formula & symmetry & system & method & static permittivity, as AMSET was given it & polar phonon's effective energy [meV] \\
\hline
Ag$_{2}$CdNiO$_{4}$ & P2/c & temperature: 600, bands: hse06, carriers: electrons, doping: 19 & phonons at Γ and the response to a field (r²SCAN+U) & 13.8 & 37 \\
BrIZr & Cm & temperature: 900, bands: hse06, carriers: holes, doping: 19 & phonons at Γ and the response to a field (r²SCAN) & 10.1 & 28 \\
Bi$_{4}$Pb$_{7}$Te$_{13}$ & P-1 & temperature: 600, bands: hse06, carriers: electrons, doping: 19 & phonons at Γ and the response to a field (r²SCAN+rVV10) & 122.9 & 14 \\